## CaSnS3 (calcium tin sulfide) (R-3), 300 K
DFT-r2SCAN results
wavenumber below which vibrational modes carry 50% of the heat current: 41 cm-1
wavenumber below which vibrational modes carry 90% of the heat current: 130 cm-1

## 2H-MoSeS (P63mc), 600 K
r2SCAN+rVV10 results
wavenumber below which vibrational modes carry 50% of the heat current: 86 cm-1
wavenumber below which vibrational modes carry 90% of the heat current: 145 cm-1

## RbYO2 (rubidium yttrium oxide) (R-3m), 300 K
DFT-r2SCAN results
wavenumber below which vibrational modes carry 50% of the heat current: 96 cm-1
wavenumber below which vibrational modes carry 90% of the heat current: 221 cm-1

## InAgSiSe4 (I-4), 300 K
r2SCAN+rVV10 results
wavenumber below which vibrational modes carry 50% of the heat current: 23 cm-1
wavenumber below which vibrational modes carry 90% of the heat current: 60 cm-1

## BaCa5Te6 (barium calcium telluride) (C2/m), 300 K
r2SCAN+rVV10 results
wavenumber below which vibrational modes carry 50% of the heat current: 38 cm-1
wavenumber below which vibrational modes carry 90% of the heat current: 81 cm-1

## MnSn2B2O6 (C2/m), 300 K
r2SCAN+U+rVV10 results
wavenumber below which vibrational modes carry 50% of the heat current: 43 cm-1
wavenumber below which vibrational modes carry 90% of the heat current: 166 cm-1

## ZrTe (zirconium telluride) (P-6m2), 600 K
DFT-r2SCAN results
wavenumber below which vibrational modes carry 50% of the heat current: 85 cm-1
wavenumber below which vibrational modes carry 90% of the heat current: 140 cm-1

## Ga5As3S3 (Pmm2), 300 K
DFT-r2SCAN results
wavenumber below which vibrational modes carry 50% of the heat current: 46 cm-1
wavenumber below which vibrational modes carry 90% of the heat current: 103 cm-1